[BLYP] V3Cu2 [I4/mmm], (0 0 1) face, 13.7 Å thick layer: work function = 3.9 eV